Calculated properties

compound	space group	case	functional	remark	result
orthorhombic Cd3Hg2S3Se2	Imm2	-	PBEsol	-	formation energy -0.42 eV per atom
monoclinic NiPtSi8Ti6	Pm	-	LDA	-	density of states within about 0.4 eV of the Fermi level 0.610 states/eV per atom
tetragonal Al2AsBP2	I-4m2	-	LDA	-	calculated band gap 0.64 eV
orthorhombic Cd4S5Zn	Imm2	-	BEEF-vdW	doubtful: it includes the strain energy of another functional's geometry	formation energy -0.71 eV per atom
CdSnSe2	P-1	neutral Cd vacancy (site 1 of 2), 24-atom cell, from the pure elements	PBEsol+D3(BJ)	doubtful: it includes the strain energy of another functional's geometry	formation energy 1.25 eV
monoclinic strontium tellurate	P2/c	-	BEEF-vdW	-	formation energy -1.80 eV per atom
tetragonal Ag2CaGaS4(100)	I-42m	6.8 Å film	HSE06	doubtful: it includes the strain energy of another functional's geometry	surface energy 0.32 J/m²
KZn4P3	R-3m	Ga substituting for Zn (4-fold site), 1 in 16	vdW-DF-cx	doubtful: it includes the strain energy of another functional's geometry	substitution energy 0.25 eV
tetragonal BaGe4Pd4(001)	I4/m	7.2 Å film	r2SCAN	-	density of states within about 0.2 eV of the Fermi level 0.517 states/eV per atom
A15 PtV3	-	Co on the Pt site, 1 in 8	r2SCAN	-	density of states within about 0.4 eV of the Fermi level 1.153 states/eV per atom
rhombohedral Bi2CaLi2Na2	R-3m	La on the Ca site, 25% La	r2SCAN	-	lattice constant a 4.909 Å; lattice constant c 26.89 Å; mean distance from the doped site to its 14 nearest neighbours 3.504 Å; change in volume per atom 0.693 %
tetragonal Au4Ti3Zr	P4mm	Nb on the Zr site, 1 in 4	HSE06	-	density of states within about 0.4 eV of the Fermi level 0.384 states/eV per atom
monoclinic Mg3Ni4P4	C2/m	Co on the Ni site, 1 in 12	HSE06	-	density of states within about 0.4 eV of the Fermi level 0.281 states/eV per atom
TiB	Cmcm	(100) surface, 6.5 Å film	HSE06	-	work function 3.79 eV
rhombohedral In6Sn	R-3	Al on the Sn site, 1 in 5	HISS	doubtful	density of states within about 0.4 eV of the Fermi level 0.457 states/eV per atom
BiAs3S6	P21/m	-	r2SCAN+D3(BJ)	-	electron effective mass 0.45 electron masses